BiNa6P [P-6m2, #187]; PET-OMAD-S (machine-learned potential); cell volume per atom: 26.9 Å3/atom
Ca2MgPdCu intermetallic [Imm2, #44]; DFT-PBE; E_form: -0.39 eV per atom
C5GeSi4 [R3m, #160]; GFN1-xTB (tight binding); computed min. direct gap: 3.338 eV
Al2AsGa3N4 [R3m, #160]; PET-OMAD-S (machine-learned potential); lowest optical-branch frequency at the BZ center (negative for an imaginary mode): 19.48 1/cm